First-principles data

Ga2BaO4(130) in No. 36, top layer O (out of GaO), then Ga (out of GaO) and Ba, from the bulk band edges by DFT-HSE06 => electron affinity 2.09 eV
BaSrSeS in R3m, (10-14) surface, ending in BaSrSeS over BaSrSeS, from the bulk band edges by DFT-HSE06 => electron affinity 1.96 eV
ScF3(10-10) in No. 191, top layer a half layer of ScF, then 2 F, from the bulk band edges by DFT-HSE06 => electron affinity 3.20 eV
smithsonite (ZnCO3), (01-18) slab, top layer O, then ZnCO, from the bulk band edges by DFT-HSE06 => electron affinity 2.35 eV
Zn5SeS4(001) in No. 119, top layer a half layer of Zn, then Se, from the bulk band edges by DFT-r2SCAN => electron affinity 3.23 eV
Ag2Al2Te3S in C2, (11-1) surface, ending in Ag over Te, from the bulk band edges by r²SCAN+rVV10 => electron affinity 3.93 eV
CdZnTe2 in Cm, (30-1) surface, ending in CdZnTe2 over CdZnTe2, from the bulk band edges by r²SCAN+rVV10 => electron affinity 4.04 eV
V2SiO4(110) in No. 227, top layer a half layer of V, then O, from the bulk band edges by r²SCAN+U => electron affinity 2.10 eV
ScCuS2(10-12) in No. 156, top layer S, then Sc, from the bulk band edges by DFT-HSE06 => electron affinity 3.65 eV
Al3AgAs2Se2(114) in No. 115, top layer Al3AgAs2Se2, then Al3AgAs2Se2, from the bulk band edges by DFT-r2SCAN => electron affinity 3.81 eV
half-Heusler SnCoTa(311), top layer a half layer of Sn, then Ta, from the bulk band edges by DFT-HSE06 => electron affinity 3.67 eV
Co2Sn3Te3 in R-3, (01-12) surface, ending in 2 Sn over 2 Te, from the bulk band edges by DFT-HSE06 => electron affinity 3.75 eV